Calculations on La_Ni substitutional defect at the interface between NiSi2(001) and Si(001) (1.69×10¹⁴ atoms/cm²) with r2SCAN (remark: another sort of site lies lower; the Fermi level reaches a band edge; a lone dopant may differ; an idealized interface; this method failed its lab check) yield a shift of the electron barrier (doped less clean) of -0.26 eV. Calculations on As in place of Si at the interface of Ag(111) on Si(111) (1.95×10¹⁴ per cm²) with r2SCAN (remark: an idealized interface; this method failed its lab check) yield a shift of the electron barrier (doped less clean) of -0.12 eV. With HSE06, we obtain for Sn_Si at the ScSi(010)/Si(001) interface (1.69×10¹⁴ atoms/cm²) (remark: the Fermi level reaches a band edge; an idealized interface; the same calculation in r2SCAN failed its lab check) a shift of the electron barrier (doped less clean) of 0.01 eV. With r2SCAN, we obtain for 4H-SiC(0001)/TiN(111) heterointerface with B atoms occupying Si sites (3.05×10¹⁴ atoms/cm²) (remark: the Fermi level reaches a band edge; an idealized interface; this method failed its lab check on Si and Ge) a shift of the electron barrier (doped less clean) of 0.91 eV. With r2SCAN, we obtain for P in place of Si at the interface of TiSi(111) on Si(001) (1.12×10¹⁴ per cm²) (remark: an idealized interface; this method failed its lab check) a shift of the electron barrier (doped less clean) of -0.01 eV. Calculations on Ge_Ga at the Pt(001)/GaN(0001) interface (0.71×10¹⁴ atoms/cm²) with r2SCAN (remark: an idealized interface; this method failed its lab check on Si and Ge) yield a shift of the electron barrier (doped less clean) of -0.07 eV. Calculations on Ga-for-Si substitution at the TiSi2(111)/Si(001) interface, TiSi2 in the C54 phase (1.12×10¹⁴ atoms/cm²) with HSE06 (remark: an idealized interface; the same calculation in r2SCAN failed its lab check) yield a shift of the electron barrier (doped less clean) of 0.01 eV. With r2SCAN, we obtain for Ti_Ni substitutional defect at the interface between NiGe(001) and Ge(001) (1.03×10¹⁴ atoms/cm²) (remark: the Fermi level reaches a band edge; an idealized interface; this method failed its lab check) a shift of the electron barrier (doped less clean) of -0.02 eV. With HSE06, we obtain for Sn_Si at the Ti5Si3(0001)/Si(111) interface (1.95×10¹⁴ atoms/cm²) (remark: another sort of site lies lower; a lone dopant may differ; an idealized interface; the same calculation in r2SCAN failed its lab check) a shift of the electron barrier (doped less clean) of -0.16 eV. Calculations on Mg in place of Ga at the interface of HfN(111) on GaN(0001) (0.71×10¹⁴ per cm²) with r2SCAN (remark: another sort of site lies lower; an idealized interface; this method failed its lab check on Si and Ge) yield a shift of the electron barrier (doped less clean) of 0.22 eV. Calculations on N_Si at the MoSi2(001)/Si(110) interface (0.8×10¹⁴ atoms/cm²) with r2SCAN (remark: another sort of site lies lower; an idealized interface; this method failed its lab check) yield a shift of the electron barrier (doped less clean) of 0.02 eV. With r2SCAN, we obtain for Zr substituting for Ti at the C54-TiSi2(311)/Si(111) interface (1.3×10¹⁴ atoms/cm²) (remark: an idealized interface; this method failed its lab check) a shift of the electron barrier (doped less clean) of 0.00 eV. With HSE06, we obtain for Al-for-Ga/In substitution at the TiN(001)/In0.5Ga0.5As(001) heterointerface (1.44×10¹⁴ atoms/cm²) (remark: the Fermi level reaches a band edge; a coarse k-mesh; an idealized interface; the same calculation in r2SCAN failed its lab check on Si and Ge) a shift of the electron barrier (doped less clean) of 0.03 eV. Calculations on PtSi(110) contact on Si0.5Ge0.5(111) with Ga at the Ge or Si site of the interface (0.63×10¹⁴ atoms/cm²) with r2SCAN (remark: the Fermi level reaches a band edge; an idealized interface; this method failed its lab check) yield a shift of the electron barrier (doped less clean) of 0.00 eV. With HSE06, we obtain for Ti3SiC2(0001) contact to 4H-SiC(0001) with interstitial H at the interface (3.05×10¹⁴ atoms/cm²) (remark: a nearly equal site gives another shift; an idealized interface; the same calculation in r2SCAN failed its lab check on Si and Ge) a shift of the electron barrier (doped less clean) of -0.29 eV. Calculations on Sb_Si at the HfSi2(010)/Si(001) interface (0.42×10¹⁴ atoms/cm²) with r2SCAN (remark: an idealized interface; this method failed its lab check) yield a shift of the electron barrier (doped less clean) of -0.01 eV.